Computed values

## β-gallium(III) oxide in C2/m, nitrogen-for-oxygen substitution next to a zinc-for-gallium substitution, charge +2, spin 1, on the Ga site with 4 O at a mean 1.84 Å and the O site with 3 Ga at a mean 1.91 Å, about C1 symmetry, nucleus: Ga with 5 O at 1.89 to 2.04 Å, 2.44 Å from the atom with the most spin
DD-PBE0 on HSE06 geometries results
remark: the ground state is unsure; the isotropic part lacks core polarization
gallium-69 contact hyperfine constant: -14.3 MHz
axial hyperfine coupling constant b of ⁶⁹Ga (with A∥ = a + 2b): 3.77 MHz

## gallium nitride (GaN), scandium-for-gallium substitution next to a gallium vacancy, charge -1, spin 1, about Cs symmetry, nucleus: Ga with 4 N at 1.92 to 1.96 Å, 1.92 Å from the atom with the most spin, mean of 2 alike
r2SCAN on HSE06 geometries results
remark: the isotropic part lacks core polarization; in a test radical the isotropic part was over 25% off the all-electron value
gallium-69 contact hyperfine constant: -51.7 MHz
axial hyperfine coupling constant b of ⁶⁹Ga (with A∥ = a + 2b): 0.48 MHz